Computed values

compound, space group, lab value, theory, lattice constant a [Å], lattice constant c [Å]
LuNi2B2C, I4/mmm, a = 3.463 Å (298 K), PBE0, 3.471, 10.333